First-principles data

Compound & Space group & Case & Functional & Remark & Result \\
\hline
C15 YbFe2 & Fd-3m & neutral Fe vacancy, 24-atom cell & DFT (PBEsol) & - & spin polarisation near the Fermi level -34.85 %; largest spin moment on one atom 1.732 μB \\
La2Rh2In3 & C2/m & Ga substituting for In (next to 2 In, 6 La and 4 Rh), 16.7% Ga & optB88-vdW & - & density of states within about 0.4 eV of the Fermi level 0.672 states/eV per atom \\
WSTe & - & Bi substituting for Te in a sheet, 1 in 12 & hybrid DFT (HSE06) & doubtful & ionization potential 5.19 eV \\
Ta4ScV7 & C2221 & middle pair & hybrid DFT (HSE06) & doubtful: the average over energy may be far from the value at the Fermi level itself, and can even change the other way & density of states within about 0.4 eV of the Fermi level 0.786 states/eV per atom \\
YMnFeGe2 & F222 & - & DFT (r2SCAN) & - & density of states within about 0.4 eV of the Fermi level 0.599 states/eV per atom; spin polarisation near the Fermi level 14.08 %; largest spin moment on one atom 2.880 μB \\
Sc$_2$Se & - & (100)-oriented film, thickness ≈ 7 Å, Lu substituted for the outermost Sc & v2-sregTM & - & work function 3.46 eV \\
InGa2TeSe2 & Cm & sheet, 2 layers & DFT (LDA) & doubtful & ionization potential 5.20 eV \\
orthorhombic AgTlK$_2$H$_4$ & Imm2 & - & DFT (PBEsol) & - & hole mass (harmonic mean over directions) 0.361 m_e; shear modulus (Hill average) 15.82 GPa; Young's modulus (Hill average) 38.26 GPa; highest zone-centre vibration of the computed cell 1376 cm⁻¹; median energy of the optical transitions 3.033 eV; Poisson's ratio (Hill average) 0.209 \\
tetragonal Ag$_2$BaSb$_2$ & P4/nmm & (110) surface, 9.5-Å-thick slab & DFT (r2SCAN) & - & mean distance to the nearest neighbour 2.943 Å; distance between the film's outermost nuclei 7.572 Å; shortest distance between two atoms 2.775 Å \\
cubic IrRuNbMg & F$\bar{4}$3m & neutral Mg antisite on the Nb site, 32-atom host supercell, chemical potentials taken from the elemental phases & DFT (PBEsol) & doubtful & defect formation energy 1.17 eV \\
Y2V2O7 & C2/m & (110) surface, 10.7 Å film & r2SCAN+D3(BJ) & - & electron affinity 2.75 eV \\
monoclinic ordered In$_{0.8}$Al$_{0.1}$Ga$_{0.1}$P$_{0.4}$Sb$_{0.6}$ & C2 & - & DFT (LDA) & doubtful: it includes the strain energy of another functional's geometry & energy of formation -0.11 eV per atom \\